interstitial O near the interface of SiO2 on the polar faces of 4H-SiC (2.2 Å into the 4H-SiC from interface 2, the C face, (000-1), of 4H-SiC against SiO2, bonded to 3 Si at charge +2, bonded to 1 C + 2 Si at charge -2) was studied in DFT-HSE06 (remark: one site in one model; includes a wider rearrangement of the stack; involves a charge that breaks a bond of the interface's own; the defect moves or rebonds away from this site; its depth differs with its charge; this method missed its lab check; includes rebonding), where its vertical transition level for charge +2 to +1 above the VBM of 4H-SiC equals 1.99 eV, its reorganisation energy released in charge state +1 after vertical charge transition from +2 equals 1.09 eV, its vertical transition level for charge +1 to +2 above the VBM of 4H-SiC equals 0.16 eV, its reorganisation energy released in charge state +2 after vertical charge transition from +1 equals 0.74 eV and its ΔQ = (Σ m_i ΔR_i²)^½ between charge states +2 and +1 equals 10.7 amu^½ Å.